DFT results

* tetragonal IrBa₂O₄ (I4/mmm): r2SCAN volume 15 Å³ per atom
* orthorhombic NiSc₃C₄ (Immm), substitutional Zr impurity at the Sc site (ZrSc) (8-fold site), 1 of 12 replaced: HSE12s electronic DOS in a window of about ±0.4 eV centered on the Fermi energy 0.177 states/eV per atom
* monoclinic Nb₂Ta₄HfC₇ (C2/m), neutral N interstitial (Nᵢ), 28-atom host supercell, chemical potentials taken from the elemental phases: r2SCAN+D3(BJ)-ATM formation energy 3.7 eV
* monoclinic W₃NbS₈ (Pm), 2D sheet, 1-layer-thick film: r2SCAN (remark: doubtful: it includes the strain energy of another functional's geometry) ΔEf -1.0 eV atom⁻¹
* tetragonal SnPd₅Se₂ (I4/mmm): rVV10 C33 60.92 GPa, C44 29.02 GPa, Poisson's ratio from the Hill-averaged bulk and shear moduli 0.284
* Pd3V2S8 (P-3m1), sheet, 3 layers: r2SCAN+D3(BJ) EA 5.5 eV
* Sr8AuP5 (I-4), O substituting for P (site 2 of 2), 1 in 10: r2SCAN+D4 substitution energy E_sub -1.5 eV
* monoclinic Ge₃Se₄ (C2/m): PBEsol lattice parameter a 14.42 Å, cell parameter along the b axis 3.712 Å, c lattice constant 6.515 Å, ρ_calc 5.671 g/cm3, mean nearest-neighbor separation 2.633 Å, angle between the a and c axes of the conventional cell 116.3 °
* W2SSeTe2 (P3m1), neutral W vacancy (next to 3 S and 3 Se), 24-atom cell, from the pure elements: PET-OMat-S (machine-learned potential) (remark: doubtful: it includes the strain energy of another functional's geometry) formation energy 4.3 eV
* Ti3SnH (Pm-3m), neutral H vacancy, 35-atom cell: PBEsol+DMFT highest long-lived on-site d-electron moment in the paramagnetic (PM) phase 0.368 Bohr magnetons, largest instantaneous d-shell magnetic moment 1.683 Bohr magnetons
* tetragonal Ru₆NbTa₂Ti₃ (I4/mmm), neutral Ru vacancy (VRu) (next to 2 Nb, 2 Ta and 4 Ti), 24-atom host supercell, chemical potentials taken from the elemental phases: PET-OMat-S (machine-learned potential) formation energy 1.8 eV
* tetragonal Ag₂Au₃ (P4/m): OFR2 electronic DOS in a window of about ±0.4 eV centered on the Fermi energy 0.257 states/eV per atom
* orthorhombic InWO₄(0 1 0) slab (Cmmm), film thickness 3.5 Å: r2SCAN+rVV10 electronic DOS in a window of about ±0.2 eV centered on the Fermi energy 0.604 states/eV per atom
* MoCo2 (Cmcm): SevenNet-l3i5 (machine-learned potential) ΔEf 0.0 eV atom⁻¹
* cubic AlNiCoNb(1 1 0) slab (F4̄3m), film thickness 8.3 Å: PBEsol surface formation energy 2.1 J/m^2
* MnPdAu4Ni6 (Pmm2): PBEsol (remark: doubtful) magnetization M 0.5 μB per atom
* orthorhombic VTi₇Si₈ (Pmmm): PBEsol ΔEf -0.6 eV atom⁻¹
* BiSF (P3m1): PET-MAD-S 1.6+D3(BJ) (machine-learned potential) volume 20 Å³ per atom
* NaLaTiO4 (P4/nmm), (100) surface, 5.6 Å film: HSE12s theoretical band-gap energy 4.1 eV
* trigonal Bi₂Ti₆N (P3̄m1): PBEsol volume 16 Å³ per atom
* hexagonal Sn₂Pd₆Sc(101̄0) slab (P6̄2m), film thickness 12.9 Å: r2SCAN+SOC (remark: doubtful: it includes the strain energy of another functional's geometry) surface formation energy 1.2 J/m^2
* orthorhombic InTi(1 1 0) slab (Pmma), film thickness 10.2 Å: PBEsol electronic DOS in a window of about ±0.2 eV centered on the Fermi energy 1.077 states/eV per atom
* orthorhombic CdPb₅Se₃Te₃ (Pmm2), substitutional Au impurity at the Pb site (AuPb) (site 3 of 5), 1 of 10 replaced: LDA theoretical largest energy gap near the Fermi level 0.215 eV, theoretical E_gap (HOMO-LUMO) 0.000 eV
* monoclinic CdVI₄ (C2/m): LDA magnetization M 0.5 μB per atom
* orthorhombic BiO₂ (Pnna), substitutional N impurity at the O site (NO) (2-fold site), 1 of 32 replaced: PBEsol net μ_spin per cell 1 Bohr magnetons, maximum site-projected spin moment 0.722 Bohr magnetons
* Y3Sc5N8 (Cm), As substituting for N (site 4 of 8), 1 in 16: HSE06 theoretical largest energy gap near the Fermi level 0.595 eV, theoretical E_gap (HOMO-LUMO) 0.595 eV
* trigonal SnLaSbO₆ (P312): vdW-DF3-opt2 (remark: doubtful) hole conductivity effective mass (directional harmonic mean) 2.868 m0
* VCsS₃, (100) slab, roughly 10 angstroms thick, using the ordered phase's crystallographic axes: PBEsol lattice parameter a 7.066 Å, cell parameter along the b axis 7.769 Å, mean nearest-neighbor separation 2.401 Å, thickness between the outermost atoms 8.881 Å
* orthorhombic CaSr₂NAs (Imma), substitutional C impurity at the As site (CAs), 1 of 6 replaced: r2SCAN (remark: doubtful) maximum site-projected spin moment 0.738 Bohr magnetons
* CdZn2O3 (I4/mmm), (110) surface, 6.7 Å film: MACE-MPA-0 (machine-learned potential) surface formation energy 0.4 J/m^2
* tetragonal SnIn₄Mg₄(0 0 1) slab (I4/mmm), film thickness 4.4 Å: r2SCAN (remark: doubtful) vacuum work function 3.8 eV
* monoclinic VH₄O₂ICl (Cm): MS-B86bl (remark: not the ground state; doubtful: it relaxed to a cell whose proportions differ from the given one's by over 8%) hole conductivity effective mass (directional harmonic mean) 4.777 m0, maximum site-projected spin moment 2.681 Bohr magnetons, enthalpy of mixing ΔH_mix from the C2/m end members VH₄O₂Cl₂ and VH₄O₂I₂ 17.51 meV per atom